Computed values

| formula | space group | method | remark | E_mix (ref. MgSc and MgAg, both Pm-3m) [meV per atom] |
|---|---|---|---|---|
| cubic Mg4ScAg3 | Im-3m | SevenNet-l3i5 (machine-learned potential) | doubtful: the cell and its end members may not have kept one structure | 99.68 |